Simulation summary

When a neutral Ge monovacancy (VGe) in AuGeLa2 (space group No. 11) (32-atom simulation cell, with respect to the elemental phases) is calculated with HSE06 (remark: doubtful: it includes the strain energy of another functional's geometry), the defect formation enthalpy ΔH_f is 2.27 eV. When a neutral native As interstitial (As_{i}) in AsBaO6Sb (space group No. 149) (27-atom simulation cell, with respect to the elemental phases) is calculated with SevenNet-l3i5+D3(BJ) (machine-learned potential), the defect formation enthalpy ΔH_f is 2.34 eV. When a neutral Sn-on-Ni antisite (SnNi) in Ni3Sn7 (space group No. 229) (40-atom cell, Sn-rich growth conditions) is calculated with HSE06 (remark: doubtful: it includes the strain energy of another functional's geometry), the defect formation enthalpy ΔH_f is 1.61 eV. We ran LDA on a neutral Te vacancy (site 3 of 5) in Mg4CdTe5 (space group R3m) (30-atom cell, from the pure elements) (remark: doubtful: it includes the strain energy of another functional's geometry) and found that its defect formation enthalpy ΔH_f is 3.86 eV. We ran optB86b-vdW on a neutral In vacancy in Sc3In2AlN6 (space group P2/m) (24-atom cell, from the pure elements) (remark: doubtful: it includes the strain energy of another functional's geometry) and found that its defect formation enthalpy ΔH_f is 4.14 eV. We ran r2SCAN on a neutral Ga vacancy (site 2 of 4) in Ga4Al2AsSb5 (space group P1) (36-atom cell, from the pure elements) (remark: doubtful) and found that its defect formation enthalpy ΔH_f is 2.73 eV. When a neutral S monovacancy (VS) in SSe2Sr3 (space group No. 164) (24-atom simulation cell, with respect to the elemental phases) is calculated with rev-vdW-DF2 (remark: doubtful: it includes the strain energy of another functional's geometry), the defect formation enthalpy ΔH_f is 5.16 eV. When a neutral C interstitial in Hf2SnSb3 (space group P-4m2) (24-atom cell, from the pure elements) is calculated with PBEsol, the defect formation enthalpy ΔH_f is 1.66 eV. When a neutral H interstitial in In2Ga4AlSb7 (space group Imm2) (28-atom cell, from the pure elements) is calculated with r²SCAN+SOC (remark: doubtful: it includes the strain energy of another functional's geometry), the defect formation enthalpy ΔH_f is 1.53 eV. When a neutral Al-on-In antisite (AlIn) (site 1 of 2) in ordered In0.75Al0.25As (space group No. 166) (32-atom simulation cell, with respect to the elemental phases) is calculated with r2SCAN, the defect formation enthalpy ΔH_f is -0.03 eV. When a neutral Fe-on-Ga antisite (FeGa) (site 2 of 3) in Fe6Ga6Y (space group No. 71) (26-atom simulation cell, with respect to the elemental phases) is calculated with SOGGA (remark: doubtful: it includes the strain energy of another functional's geometry), the defect formation enthalpy ΔH_f is 1.19 eV. We ran HSE06 on a neutral In monovacancy (VIn) in Ag2Au3In (space group No. 187) (24-atom simulation cell, with respect to the elemental phases) (remark: doubtful: it includes the strain energy of another functional's geometry) and found that its defect formation enthalpy ΔH_f is -0.14 eV. When a neutral As interstitial in Sr8AuAs5 (space group I-4) (28-atom cell, from the pure elements) is calculated with HSE06 (remark: doubtful: it includes the strain energy of another functional's geometry), the defect formation enthalpy ΔH_f is 0.22 eV. We ran HSE06 on a neutral native Ta interstitial (Ta_{i}) in Ca3N3Ta (space group No. 63) (28-atom simulation cell, with respect to the elemental phases) (remark: doubtful: it includes the strain energy of another functional's geometry) and found that its defect formation enthalpy ΔH_f is 5.48 eV. We ran mBEEF on a neutral La monovacancy (VLa) (site 4 of 4) in La9ScSn2 (space group No. 123) (24-atom simulation cell, with respect to the elemental phases) (remark: doubtful: it includes the strain energy of another functional's geometry) and found that its defect formation enthalpy ΔH_f is 1.03 eV. We ran PBEsol on a neutral Zn vacancy (3-fold site) in MgZn2WO6 (space group R3) (40-atom cell, from the pure elements) and found that its defect formation enthalpy ΔH_f is 4.94 eV. When a neutral Ni-on-Al antisite (NiAl) (site 1 of 5) in Ag4Al5Ni (space group No. 6) (40-atom simulation cell, with respect to the elemental phases) is calculated with PBEsol, the defect formation enthalpy ΔH_f is -0.38 eV. When a neutral Sb monovacancy (VSb) (site 5 of 5) in AsIn6Sb5 (space group No. 5) (36-atom simulation cell, with respect to the elemental phases) is calculated with r²SCAN+rVV10 (remark: doubtful: it includes the strain energy of another functional's geometry), the defect formation enthalpy ΔH_f is 2.77 eV. When a neutral C monovacancy (VC) (next to 6 Ta) in C6Ta5W (space group No. 12) (36-atom simulation cell, with respect to the elemental phases) is calculated with HSE06 (remark: doubtful: it includes the strain energy of another functional's geometry), the defect formation enthalpy ΔH_f is 0.41 eV. When a neutral Sb-on-P antisite (SbP) in As2In4PSb (space group No. 111) (32-atom simulation cell, with respect to the elemental phases) is calculated with PBEsol, the defect formation enthalpy ΔH_f is 0.23 eV. When a neutral Al monovacancy (VAl) in Al2NiRu4Ti (space group No. 166) (32-atom simulation cell, with respect to the elemental phases) is calculated with PBEsol, the defect formation enthalpy ΔH_f is 4.77 eV. When a neutral K monovacancy (VK) (10-fold site) in H5K3Mn (space group No. 140) (36-atom simulation cell, with respect to the elemental phases) is calculated with r2SCAN (remark: not the ground state), the defect formation enthalpy ΔH_f is 2.59 eV. We ran r2SCAN on a neutral As monovacancy (VAs) in As2MgO6 (space group No. 162) (27-atom simulation cell, with respect to the elemental phases) and found that its defect formation enthalpy ΔH_f is 11.89 eV. We ran HSE06 on a neutral Ti monovacancy (VTi) in P2TiW (space group No. 164) (36-atom simulation cell, with respect to the elemental phases) (remark: doubtful: it includes the strain energy of another functional's geometry) and found that its defect formation enthalpy ΔH_f is 3.69 eV.